Computed values

Q: What does r²SCAN give for intermetallic WIr₅ in Cmmm?
A: The shear modulus μ is 223 GPa, the Young's modulus E is 557 GPa, the Poisson's coefficient ν is 0.25, the calculated density is 22 g/cm³, the bulk modulus of elasticity is 368 GPa and the elastic anisotropy (universal index) is 0.22.

Q: What does r²SCAN+rVV10 give for SrTeO₃·H₂O in P2₁/c?
A: The shear modulus μ is 16.5 GPa, the Young's modulus E is 43.9 GPa, the Poisson's coefficient ν is 0.33, the calculated density is 4.33 g/cm³, the bulk modulus of elasticity is 41.6 GPa and the elastic anisotropy (universal index) is 2.2.

Q: What does r²SCAN give for intermetallic Y₅Zn in C2/m?
A: The shear modulus μ is 27.8 GPa, the Young's modulus E is 68.5 GPa, the Poisson's coefficient ν is 0.23, the calculated density is 4.70 g/cm³, the bulk modulus of elasticity is 42.5 GPa and the elastic anisotropy (universal index) is 0.35.

Task: estimate the r²SCAN result for the neodymium titanium germanide NdTiGe in P4/nmm.
Answer: shear modulus μ 48.6 GPa, Young's modulus E 121 GPa, Poisson's coefficient ν 0.24, calculated density 6.46 g/cm³, bulk modulus of elasticity 78.4 GPa and elastic anisotropy (universal index) 0.45

Task: estimate the r²SCAN result for the potassium manganese hydride K₂MnH₉ in P6̄2m.
Answer: shear modulus μ 9.6 GPa, Young's modulus E 24.9 GPa, Poisson's coefficient ν 0.30, calculated density 1.80 g/cm³, bulk modulus of elasticity 20.8 GPa and elastic anisotropy (universal index) 0.11

Q: What does r²SCAN give for intermetallic Mg₃NiAg₂In₃ in P6̄2m?
A: The shear modulus μ is 29.9 GPa, the Young's modulus E is 78.8 GPa, the Poisson's coefficient ν is 0.32, the calculated density is 6.70 g/cm³, the bulk modulus of elasticity is 70.5 GPa and the elastic anisotropy (universal index) is 0.14.

Q: What does r²SCAN give for the copper palladium selenide CuPd₃Se₆ in R3?
A: The shear modulus μ is 24.7 GPa, the Young's modulus E is 68.2 GPa, the Poisson's coefficient ν is 0.38, the calculated density is 7.10 g/cm³, the bulk modulus of elasticity is 95.1 GPa and the elastic anisotropy (universal index) is 0.40.

Task: estimate the r²SCAN result for intermetallic TiNb₆In in Pm3̄.
Answer: shear modulus μ 51.1 GPa, Young's modulus E 139 GPa, Poisson's coefficient ν 0.36, calculated density 8.16 g/cm³, bulk modulus of elasticity 162 GPa and elastic anisotropy (universal index) 0.03

Q: What does r²SCAN give for the niobium copper germanide NbCuGe₂ in P4/nmm?
A: The shear modulus μ is 86.6 GPa, the Young's modulus E is 219 GPa, the Poisson's coefficient ν is 0.26, the calculated density is 8.27 g/cm³, the bulk modulus of elasticity is 152 GPa and the elastic anisotropy (universal index) is 0.18.

Q: What does r²SCAN+rVV10 give for the indium telluride In₃Te in P4/mmm?
A: The shear modulus μ is 12.9 GPa, the Young's modulus E is 34.4 GPa, the Poisson's coefficient ν is 0.33, the calculated density is 7.01 g/cm³, the bulk modulus of elasticity is 34.3 GPa and the elastic anisotropy (universal index) is 0.27.

Q: What does r²SCAN give for alpha-boron in R3̄m?
A: The shear modulus μ is 210 GPa, the Young's modulus E is 476 GPa, the Poisson's coefficient ν is 0.13, the calculated density is 2.48 g/cm³, the bulk modulus of elasticity is 215 GPa and the elastic anisotropy (universal index) is 0.25.
As measured, B (amorphous) has a density of 2.37 g/cm³ (brown powder). As measured, B (phase not stated) has a Young's modulus of 400 GPa (fiber, tensile), a Poisson's ratio of 0.21 and a bulk modulus of 178 GPa. As measured, B (β-rhombohedral (R-105), R-3m) has a shear modulus of 203 GPa (sound velocity).

Q: What does r²SCAN+rVV10 give for Y3Se4 in C2/m?
A: The shear modulus μ is 35.0 GPa, the Young's modulus E is 85.8 GPa, the Poisson's coefficient ν is 0.23, the calculated density is 5.14 g/cm³, the bulk modulus of elasticity is 51.3 GPa and the elastic anisotropy (universal index) is 0.78.

Q: What does r²SCAN give for Cu13Ge3WS16 in P-43n?
A: The shear modulus μ is 35.2 GPa, the Young's modulus E is 92.1 GPa, the Poisson's coefficient ν is 0.31, the calculated density is 4.91 g/cm³, the bulk modulus of elasticity is 79.6 GPa and the elastic anisotropy (universal index) is 0.61.

Task: estimate the r²SCAN result for intermetallic Zr₅ZnAl₃ in P6₃/mcm.
Answer: shear modulus μ 65.1 GPa, Young's modulus E 163 GPa, Poisson's coefficient ν 0.25, calculated density 5.62 g/cm³, bulk modulus of elasticity 108 GPa and elastic anisotropy (universal index) 0.14

Task: estimate the r²SCAN result for the strontium magnesium bismuth hydride SrMgBiH in P4/nmm.
Answer: shear modulus μ 24.8 GPa, Young's modulus E 60.3 GPa, Poisson's coefficient ν 0.22, calculated density 5.52 g/cm³, bulk modulus of elasticity 34.1 GPa and elastic anisotropy (universal index) 0.56

Task: estimate the r²SCAN+rVV10 result for the cesium samarium sulfide CsSmS₂ in P6₃/mmc.
Answer: shear modulus μ 26.5 GPa, Young's modulus E 66.6 GPa, Poisson's coefficient ν 0.26, calculated density 4.83 g/cm³, bulk modulus of elasticity 45.5 GPa and elastic anisotropy (universal index) 0.00

Task: estimate the r²SCAN result for Mg6Rh5Ag in Cmmm.
Answer: shear modulus μ 59.6 GPa, Young's modulus E 153 GPa, Poisson's coefficient ν 0.28, calculated density 7.02 g/cm³, bulk modulus of elasticity 117 GPa and elastic anisotropy (universal index) 0.34

Task: estimate the r²SCAN+U result for triplite-type Co₂FO₄P in C2/c.
Answer: shear modulus μ 51.8 GPa, Young's modulus E 138 GPa, Poisson's coefficient ν 0.33, calculated density 4.32 g/cm³, bulk modulus of elasticity 132 GPa and elastic anisotropy (universal index) 0.16

Q: What does r²SCAN give for GeP₄ in P2₁/c?
A: The shear modulus μ is 21.0 GPa, the Young's modulus E is 54.2 GPa, the Poisson's coefficient ν is 0.29, the calculated density is 3.30 g/cm³, the bulk modulus of elasticity is 39.6 GPa and the elastic anisotropy (universal index) is 2.2.

Q: What does r²SCAN+rVV10 give for (NH₄)₂PtCl₆ (ammonium chloroplatinate) in Fm3̄m?
A: The shear modulus μ is 12.2 GPa, the Young's modulus E is 31.2 GPa, the Poisson's coefficient ν is 0.28, the calculated density is 3.21 g/cm³, the bulk modulus of elasticity is 23.2 GPa and the elastic anisotropy (universal index) is 0.40.
In the lab, (NH4)2PtCl6 (Fm-3m) shows a density of 3065 kg/m³ (293 K).

Q: What does r²SCAN give for Ni₃N (nickel nitride) in P6₃22?
A: The shear modulus μ is 79.4 GPa, the Young's modulus E is 213 GPa, the Poisson's coefficient ν is 0.34, the calculated density is 8.22 g/cm³, the bulk modulus of elasticity is 222 GPa and the elastic anisotropy (universal index) is 0.09.
When Ni3N (hexagonal, P6322) is measured, the density is 7.66 g/cm³.

Task: estimate the r²SCAN result for Co2NiPd in P4/nmm.
Answer: shear modulus μ 87.9 GPa, Young's modulus E 230 GPa, Poisson's coefficient ν 0.31, calculated density 9.91 g/cm³, bulk modulus of elasticity 202 GPa and elastic anisotropy (universal index) 1.2

Task: estimate the r²SCAN+rVV10 result for HfS₄Te in C2/m.
Answer: shear modulus μ 23.9 GPa, Young's modulus E 58.4 GPa, Poisson's coefficient ν 0.22, calculated density 5.08 g/cm³, bulk modulus of elasticity 25.9 GPa and elastic anisotropy (universal index) 5.0

Task: estimate the r²SCAN result for the lanthanum indium germanide LaIn₂Ge₂ in P3̄m1.
Answer: shear modulus μ 22.9 GPa, Young's modulus E 60.8 GPa, Poisson's coefficient ν 0.33, calculated density 6.53 g/cm³, bulk modulus of elasticity 59.4 GPa and elastic anisotropy (universal index) 2.3